crystal	space group	method	result
Ba2YInO5	Cmc21	r2SCAN shifted to the HSE06 gap	direct absorption onset at α = 1 μm⁻¹ 4.24 eV; calculated E_onset − E_g 0.20 eV; direct absorption onset at α = 10 μm⁻¹ 5.14 eV; optical absorption coefficient for vertical transitions at a wavelength of 589 nm 0.00 per μm; ideal solar cell efficiency for a 0.5 μm thick absorber with direct absorption only 0.0 %
Mg7Ag2Zn2	Imm2	r2SCAN	resistivity–mean free path product along the worst axis 12.9 ×10⁻¹⁶ Ω m²
FeCo6Ga5	Cmmm	r2SCAN	Fe-3d N(E_F) per eV per Fe atom 0.21; Co-3d N(E_F) per eV per Co atom 0.41; Ga-4s N(E_F) per eV per Ga atom 0.016; Ga-4p N(E_F) per eV per Ga atom 0.13
Zr6TiPd	I4/mmm	r2SCAN	formation energy -0.11 eV atom⁻¹
Nb2Co3Pt4	C2/m	r2SCAN	elastic stiffness C11 407 GPa; elastic stiffness C12 169 GPa; elastic stiffness C13 148 GPa; elastic stiffness C22 305 GPa; elastic stiffness C23 199 GPa; elastic stiffness C33 345 GPa
Y6PdZn	I4/mmm	r2SCAN	formation energy -0.27 eV atom⁻¹
TaRh2	C2/m	r2SCAN	dip position in the reflection spectrum 650 nm; reflectance at the dip 55 %
Ca2Ag3AuGa4	P-4m2	r2SCAN	reflectance at 450 nm 65 %; reflectance at 550 nm 76 %; reflectance at 633 nm 76 %; reflectance at 650 nm 76 %